Computed values

At the rev-vdW-DF2//r2SCAN+rVV10 level, the etch step (*Ge)GeF3 + HF(g) + H2O(g) → *GeH + GeF4(g) + H2O(g) (HF breaking the last Ge-Ge back bond, with H2O as the proton's relay; once the site has reacted with 2 HF) on Ge(111), with one H on each top Ge atom (1.25 nm² cell) (remark: r2SCAN+rVV10 missed its lab check on barriers; a barrierless path may exist; a better way to the gas may need less; a lower path may exist; other bonds change too; the product probably lies well above its usual form) shows a ΔE_overall (maximum of later-state minus earlier-state energy, incl. desorption) of 2.17 eV.

According to DFT (PBEsol), perovskite-type CaTiO3 co-doped on the Ca sublattice with 1 Bi and 1 Na per 8 formula units (cell relaxed to zero stress, most favorable configuration found, in space group Pm, pseudocubic coordinate system with a ≤ b ≤ c) (remark: the same calculation in PBEsol on the r2SCAN+rVV10 structure missed its lab check) has an optical dielectric constant along the a axis of 6.50, an ε^∞_bb of 6.42 and a high-frequency dielectric constant along c of 6.33.

According to r2SCAN meta-GGA, substitutional Mn on the Ga site adjacent to substitutional Ge on the Ga site in gallium nitride (total magnetization (μB): 4 for q = +1, 5 for q = 0) (remark: this method missed its lab check) has a (1+/0) charge transition level above the VBM of 1.02 eV and a (1+/0) charge transition level below the CBM of 1.35 eV.

According to r2SCAN+rVV10, polar orthorhombic (Pca21) HfO2 with N on 1.56% of the anion sites and H on 1.56% of the anion sites (stress-free, Hf32O62NH cell) has an average effective coordination number of H of 2.8 and an average bond distance of H to its bonded neighbors of 2.158 Å.

At the DD-PBE0 level, a substitutional chlorine impurity (Cl_O) in an amorphous oxide of Ga and Zn in the atomic ratio 1:5 (where the host O had one 1.84 Å bond to Ga and three bonds to Zn of 1.96, 2.06 and 2.15 Å) (remark: a learned potential made the glass; not checked against measurements; one site in one model) shows a Fermi level, counted upwards from the conduction band minimum, at which the ion takes two electrons and parts into a neutral O vacancy and a distant ion (charge +1) of -0.60 eV.

At the optB86b-vdW on r2SCAN geometries level, Pt migration by the vacancy mechanism in MoP (space group P-6m2) (on Mo's site, paired with a vacancy of Mo) (remark: not checked against measurements; a structure wasn't relaxed in its final electronic state) shows a solute–vacancy binding energy (positive = attractive) of 0.24 eV.

At the HSE06 (partly with r2SCAN force constants) + T-matrix and Boltzmann transport level, substitutional Bi on the Mg site in magnesium oxide (q = +3, n_def = 1 × 10²⁰ cm⁻³, no scattering by free carriers) (remark: the same calculation in r2SCAN missed its lab check on dopants that give free carriers; the defect's scattering is probably a little low) shows a lattice thermal conductivity κL at 300 K including only the force-constant perturbation of the defect of 44.5 W/(m K).

According to HSE06 hybrid DFT, In on Ga's site next to a vacancy of Ga in beta-Ga2O3 (space group C2/m) (charge -2, spin 1/2, on the Ga site with 4 O at a mean 1.84 Å and the Ga site with 6 O at a mean 2.00 Å, about Cs symmetry, nucleus: Ga with 6 O at 1.91 to 2.11 Å, 1.97 Å from the atom with the most spin, mean of 2 alike) (remark: the isotropic part lacks core polarization) has a ⁶⁹Ga A-tensor eigenvalue of least magnitude of -84.1 MHz, a gallium-69 hyperfine parameter along the principal axis of second-strongest coupling of -84.7 MHz and a ⁶⁹Ga A-tensor eigenvalue of largest magnitude of -86.4 MHz.

According to harmonic transition-state theory on rev-vdW-DF2, the reaction MoO2(acac)2* → MoO2(acac)* + acac* on Mo(110) precovered with 3.4 C2H5 per nm² (1.75 nm² cell, acac: acetylacetonate) (remark: this method missed its lab check on clean surfaces' barriers; the barrier may be far too high, as the path may not begin at the reactant's lowest pose; the barrier may be far too high, as the top wasn't joined to the reactant; no saddle, as the path falls straight to the products; may be too fast, as any rise to the separated fragments isn't counted) has a base-10 logarithm of the forward reaction rate constant in s⁻¹ at 200 °C of 7.0, a base-10 logarithm of the forward reaction rate constant in s⁻¹ at 300 °C of 8.0, a base-10 logarithm of the forward reaction rate constant in s⁻¹ at 400 °C of 8.8 and a base-10 logarithm of the reaction probability per incident gas molecule at 300 °C, if not blocked by the layer of 0.0.

According to optB88-vdW//rev-vdW-DF2, the reaction H2* → 2 H* on Ni/Si-terminated NiSi(111) precovered with 1.9 (EtCp) per nm² (surface cell area 1.54 nm²) (remark: not checked against measurements) has a reaction energy E_rxn, non-interacting separate adsorbates of -1.12 eV.

According to r2SCAN+rVV10//rev-vdW-DF2, the reaction N2* → 2 N* on Sc/Si-terminated ScSi(010) (axes c < a < b) (remark: not checked against measurements) has a reaction energy E_rxn, non-interacting separate adsorbates of -1.19 eV.

According to PBEsol on rescaled r2SCAN geometries, (111) cleavage through a layer of substitutional In on Cu sites in copper (space group Fm-3m) (9.04 In atoms/nm² (1 per 2 primitive surface cells), charge-neutral supercell, cleaved between atomic layers 2.06 Å apart) (remark: not checked against measurements) has a rigid ΔW_sep per In atom (doped minus pure crystal) of -0.90 eV, a σ_max of the rigid traction–separation curve (estimated at the r²SCAN peak position) of 14.6 GPa and a relative change in peak traction compared with the pure crystal, estimated at the r2SCAN peak opening of -38.0 %.

According to HISS + transition-state theory with r2SCAN prefactors, hydrogen interstitial (H_i) in amorphous In-Sn oxide with In:Sn = 9:1 (avg. over sites) (remark: a learned potential made the glass; not checked against measurements) has a log10(rate/s⁻¹) at T = 100 °C, Grotthuss-type proton hop from O to O with the lowest barrier, charge +1 of 5.4, a log10(rate/s⁻¹) at T = 250 °C, Grotthuss-type proton hop from O to O with the lowest barrier, charge +1 of 7.5 and a log10(rate/s⁻¹) at T = 400 °C, Grotthuss-type proton hop from O to O with the lowest barrier, charge +1 of 8.8.

According to r2SCAN meta-GGA, substitutional Bi on the Al site in GaAl3P4 (space group P-43m) (atomically ordered alloy) has a Bader charge of the Bi atom in charge state +2 of 0.80 e, a Bader charge of the Bi atom in charge state +1 of 0.82 e and a Bader charge of the Bi atom in charge state 0 of 0.84 e.

According to HSE06 hybrid DFT, a Si vacancy near the Al2O3/Si(001) interface (8.6 Å into the Si from interface 2, the lower (001) face of Si against Al2O3, at a site bonded to 4 Si) (remark: one site in one model; this method missed its lab check) has an isotropic 29Si hyperfine splitting constant of the atom bearing the most spin density, in the -2 charge state of -227.9 MHz.

At the r2SCAN+rVV10 level, a shorted capacitor of polar (Pca21) Hf0.5Zr0.5O2 (001) between W(110) electrodes (8 cation planes thick, ordered alloy, bcc W strained to fit the film, abrupt single-domain model, polarization counted from cubic fluorite, with Zr in place of all the outermost cations at its top interface, polarized away from the top interface, at the interface that the polarization points toward) (remark: not checked against measurements) shows an area-normalised count of contacts from film oxygen to electrode tungsten of 8.8 per nm², a minimum O(film)–W(electrode) interatomic distance d_min of 2.02 Å, an average O(film)–W(electrode) contact distance of 2.09 Å, an area-normalised count of contacts from film zirconium to electrode tungsten of 15.1 per nm², a minimum Zr(film)–W(electrode) interatomic distance d_min of 2.82 Å and an average Zr(film)–W(electrode) contact distance of 3.26 Å.

At the HSE06 ΔSCF on r2SCAN+rVV10 geometries level, an O atom (in C3NiO3; bonded to C; one of 3 alike) of the adsorbed product of the step Ni(CO)4 → Ni(CO)3* + CO on NH2- and NH-covered beta-phase Si3N4(0001) (6.0 and 6.0 per nm², respectively) (adsorption density 0.67 nm⁻²) (remark: not checked against measurements; the product may have lower forms; less sure, as electrons probably drifted into a level that the hole pulls down) shows an O 1s core-electron binding energy shift (ΔCEBE) relative to O bound to C in an isolated Ni(CO)4 molecule of -2.69 eV.

At the binary-encounter-Bethe (BEB) theory on G0W0 levels//ωB97X-D3(BJ) level, gaseous WO2Br (name: bromodioxotungsten) (remark: not checked against measurements) shows a total electron impact ionisation cross-section at 70 eV of 11.2 Å², a total electron impact ionisation cross-section at 100 eV of 11.1 Å², a total electron impact ionisation cross-section at 200 eV of 9.11 Å², a total electron impact ionisation cross-section at 500 eV of 5.49 Å² and a total electron impact ionisation cross-section at 1000 eV of 3.36 Å².

According to r2SCAN+rVV10, Ce dopant on the Hf site at the 180° (100) domain wall in orthorhombic Pca2_1 HfO2 (tetragonal-reversed, polar-in-register wall, charge 0, position (0, 0, 0) of the non-polar parent unit cell, one defect every 51 Å² of wall) has a d_min(Ce) at the lowest-energy domain-wall site of 2.11 Å, an AIM charge of Ce (Bader partitioning) at its optimal site at the domain wall of 2.40 e, a shortest bond distance around Ce in the more stable domain of 2.11 Å and a Bader charge on Ce in the energetically favoured domain of 2.41 e.

According to HSE06 hybrid DFT, substitutional N on the O site in bixbyite scandium oxide (total magnetization (μB): 1 for q = 0, 0 for q = -1) has a (0/1-) charge transition level above the VBM of 2.19 eV and a (0/1-) charge transition level below the CBM of 3.51 eV.

At the DFT (PBEsol) level, NiAl (CsCl prototype), Σ3 (111)[1-10] symmetric tilt grain boundary, Ge on Al site (one solute per 0.57 nm² of boundary area) (remark: not checked against measurements) shows an E_seg,min (from a substitutional site in bulk NiAl, negative if bound) of -0.29 eV.

At the DD-r2SCAN level, substitutional Pt on the Ti site in rutile (titanium dioxide) (total magnetization (μB): 1 for q = +1, 0 for q = 0) (remark: depends on the cell's size; such values missed their lab check) shows an E_rel (q = +1, from the q = 0 geometry) of 0.65 eV, a SHR in charge state +1, from the geometry of charge state 0 of 17, an effective mode energy in charge state +1, one-dimensional +1/0 configuration coordinate of 28 meV, an E_rel (q = 0, from the q = +1 geometry) of 0.88 eV, a SHR in charge state 0, from the geometry of charge state +1 of 23 and an effective mode energy in charge state 0, one-dimensional +1/0 configuration coordinate of 31 meV.

At the HSE06 ΔSCF on r2SCAN geometries level, the H interstitial adjacent to substitutional Ta on the Hf site in monoclinic hafnium oxide (charge 0, atom: O with 1 Ta at 1.97 Å and 2 Hf at 2.09 to 2.18 Å, 2.0 Å from the defect) (remark: such values missed their lab check) shows an oxygen 1s core-electron binding energy minus its value at the same site in the defect-free lattice of 0.33 eV and an O 1s core-level shift with respect to the site-averaged pristine bulk value of 0.07 eV.

At the binary-encounter-Bethe (BEB) theory on G0W0 levels//ωB97X-D3(BJ) level, gaseous Rh(OH)3 (name: trihydroxorhodium) (remark: not checked against measurements) shows a total electron impact ionisation cross-section at 70 eV of 12.1 Å², a total electron impact ionisation cross-section at 100 eV of 12.3 Å², a total electron impact ionisation cross-section at 200 eV of 10.4 Å², a total electron impact ionisation cross-section at 500 eV of 6.50 Å² and a total electron impact ionisation cross-section at 1000 eV of 4.03 Å².

According to r2SCAN meta-GGA, hafnium carbide (space group Fm-3m) (stretched along [111], otherwise unconstrained) (remark: past the first instability in r2SCAN) has a volume change at 17.5% tensile strain of 12.2 %, a volume change at 20% tensile strain of 13.9 %, a volume change at 22.5% tensile strain of 15.5 %, a volume change at 25% tensile strain of 17.2 %, a volume change at 27.5% tensile strain of 18.9 % and a volume change at 30% tensile strain of 20.6 %.

At the r2SCAN+rVV10 level, polar orthorhombic Hf0.5Zr0.5O2 (space group Pca2_1) with 3.12% of the cations replaced by Ba and 3.12% by W (zero stress, single Hf15Zr15BaWO64 SQS, homogeneous polarization switching via the tetragonal phase) (remark: the tetragonal structure is no minimum here, so the path may pass by others) shows a mean anion–cation relative displacement of 0.570 Å and a path-averaged Z* per anion of -1.95 e.

According to DD-PBE0 on r2SCAN geometries, amorphous Si3N4 with one added Hf atom (net charge 0, mean of the cells) (remark: not checked against measurements; a learned potential made the glass; the guest binds to a flaw of the glass in some cells; a lower path may be missing) has an overall barrier to travel 10 Å from the most stable position of 5.82 eV.

At the HSE06 hybrid DFT level, O on C's site next to Sn on C's site in C (space group Fd-3m) (in its lowest form at each charge) shows a (1+/0) charge transition level above the VBM of 1.53 eV, a pressure derivative of the (+1/0) level position above the valence-band maximum of -2 meV/GPa and a pressure coefficient of EC − ε(+1/0) of 7 meV/GPa.

At the HSE06 hybrid DFT level, an O vacancy with added N near the interface of Al2O3 on GaN(0001) (0.8 Å into the amorphous Al2O3 from interface 1, the Ga face, (0001), of GaN against Al2O3) (remark: one site in one model; not checked against measurements) shows a binding energy of N relative to a free N atom (positive if bound), charge state +1 before and after binding of 4.24 eV, a binding energy of N relative to a free N atom (positive if bound), charge state 0 before and after binding of 5.06 eV and a N binding energy Eb (free-atom reference, positive if bound, EF at the GaN CBM) of 6.97 eV.

At the harmonic transition-state theory on rev-vdW-DF2 level, the AlH(CH3)2I* + Cu* → AlH(CH3)I* + Cu(CH3)* step on Al/Cu-terminated θ-phase CuAl2(101) (remark: this method missed its lab check on barriers; the barrier may be far too high, as the path may not begin at the reactant's lowest pose; only an estimate, as no saddle converged; further bonds break past the saddle) shows a common logarithm of the rate constant of the back reaction in s⁻¹ per site, at 300 °C and unit coverages of 6.2.

At the r2SCAN meta-GGA level, an O atom (bonded to 2 Ga and 1 Zn; 2.86 Å from the defect) at interstitial H (charge -1; as H on metal; nearest metals Zn at 1.6 Å, Zn at 1.7 Å, Ga at 3.2 Å, Ga at 3.2 Å and Ga at 3.5 Å) in amorphous Ga-Zn oxide (Ga:Zn = 1:1) (remark: not checked against measurements; a learned potential made the glass; usually not the lowest form at this charge; includes a lasting rearrangement of the glass; without the cell's charged background, about 0.2 eV higher per unit of positive charge; with the core hole its sign may differ) shows an O 1s binding energy shift in the initial-state approximation, relative to the O mean in the pristine film of -0.03 eV and an O 1s binding energy shift without final-state effects, relative to the same atom in the absence of the defect of 0.00 eV.

At the r2SCAN meta-GGA level, substitutional gallium on an tungsten site in a-WSi2 (unweighted average over sites) (remark: not checked against measurements; a learned potential made the glass) shows a formation energy of the substitutional atom, bulk Ga and W references of 1.56 eV.